baddeleyite (ZrO2), C-for-O substitution paired with a Cl-for-O substitution, charge +3, on the O site with 3 Zr at 2.05 to 2.16 Å, atom: Cl with 6 Zr at 2.45 to 3.30 Å and 8 O at 2.74 to 3.09 Å, part of the defect | HSE06 ΔSCF on r²SCAN geometries (remark: such values missed their lab check, which had only other elements) | Cl 2p BE shift referenced to the chlorine-on-oxygen defect with charge +1 0.41 eV
4H-SiC, Cl-for-C substitution paired with a P-for-C substitution, 4H polytype, charge 0, on the C site with 4 Si at 1.88 to 1.90 Å and the C site with 4 Si at 1.89 Å, atom: Cl with 4 Si at 2.18 to 2.70 Å, part of the defect | r²SCAN ΔSCF (remark: such values missed their lab check, which had only other elements) | Cl 2p BE shift referenced to the chlorine-on-carbon defect with charge +3 -2.15 eV | initial-state contribution to the Cl 2p core-level shift relative to substitutional Cl on the C site in charge state +3 -2.26 eV | core-hole screening contribution to the Cl 2p binding-energy shift with respect to substitutional Cl_C with charge +3 0.11 eV